At the LDA level, Cd5STeSe3 [Pm, monoclinic] (remark: doubtful: the gap is so narrow that the bands may be crossed or inverted) shows a computed E$_{gap}$ of 0.02 eV.
According to OFR2, a neutral Al antisite on the Pt site (AlPt) in PtNiAl$_2$ [No. 119] (36-atom supercell, referenced to the pure elements) (remark: doubtful: it includes the strain energy of another functional's geometry) has a formation energy of 1.57 eV.
At the HSE06 level, LaYIrGa(010) [No. 38] (t$_{film}$ = 6.2 Å) shows a computed E$_{gap}$ of 0.00 eV.
According to WC, substitutional Pd on the Ag site (PdAg) in Ba$_3$SrAg [No. 221] (doped with 25% palladium) has a mean density of states in a window of roughly ±0.4 eV centred on E$_F$ of 0.763 states/eV per atom.
According to r²SCAN, Pt$_4$Pd$_4$Bi(100) [No. 139] (t$_{film}$ = 8.5 Å) has a workfunction of 4.76 eV.
According to PBEsol, substitutional Au on the Cd site (AuCd) (site 1 of 2) in CdHgSSe [No. 6] (1/8 substitution) (remark: doubtful: it includes the strain energy of another functional's geometry) has a substitution energy of 2.12 eV.
According to PBEsol, Zr$_2$Pd$_2$AlSb(110) [No. 122] (t$_{film}$ = 8.8 Å) has a workfunction of 3.93 eV.
At the PBEsol level, SnGe$_2$SiSe$_4$S$_4$ [No. 3] shows a ΔE$_f$ of -0.35 eV/atom.
At the PBEsol level, Cr$_2$MnZnF$_8$(100) [No. 12] (t$_{film}$ = 10.2 Å) (remark: not the ground state) shows a workfunction of 3.44 eV.
According to PBEsol, NaCdPS$_4$ [No. 82] has a volume of 26.1 A^3/atom.
According to LDA, V$_5$GaAl$_2$(100) [No. 139] (t$_{film}$ = 9.1 Å) has a mean density of states in a window of roughly ±0.2 eV centred on E$_F$ of 0.908 states/eV per atom.
At the PBEsol level, Mn substituting for Cu (5-fold site) in Sr2MgCu3As4 [C222] (1 in 9) (remark: doubtful) shows a substitution energy of 0.45 eV.
At the r²SCAN level, BaCuGa$_3$(100) [No. 107] (t$_{film}$ = 6.6 Å) shows a computed E$_{gap}$ of 0.00 eV.
At the PBE0-1/3 level, GeSe2 [P41212] shows a computed E$_{gap}$ of 3.34 eV. Measurements on GeSe2 (amorphous) find an optical gap of 2.1 eV (298 K).
According to r²SCAN, a neutral Ru antisite on the Cu site (RuCu) (site 2 of 4) in RuNiCu$_4$Al$_6$ [No. 99] (48-atom supercell, referenced to the pure elements) has a formation energy of -1.89 eV.
According to MACE-MPA-0 (machine-learned potential), substitutional H on the N site (HN) (site 1 of 7) in Zr$_3$Ti$_3$NbN$_7$ [No. 8] (1/21 substitution) has a substitution energy of 2.04 eV.